We ran HSE06 ΔSCF on a Zr atom (bonded to 7 O at 2.04 to 2.36 Å; 0.3 Å into the amorphous Hf0.5Zr0.5O2 from the interface) in a stack of amorphous Hf0.5Zr0.5O2/amorphous SiO2 heterostructure (remark: atoms' shifts narrowly missed their lab check; one small model of the interface) and found that its Zr 3d chemical shift from the average binding energy in the bulk-like region of the amorphous Hf0.5Zr0.5O2 is 0.85 eV.
We ran PBEsol ΔSCF on r2SCAN geometries on the point defect Sc_Zr in m-ZrO2 (charge -1, atom: Zr with 7 O at 2.01 to 2.30 Å, 3.9 Å from the defect) (remark: such values missed their lab check, which had only other elements) and found that its ΔE_B(Zr 3d) relative to the perfect crystal is -0.24 eV.